Li2PbSi (F-43m) | PET-OMAD-S (machine-learned potential) | V/N 20.3 Å³ per atom
Rb2Li2ZrS4 (C222), C222 order with 50% unlike pairs | MACE-MPA-0 (machine-learned potential) | V/N 26.8 Å³ per atom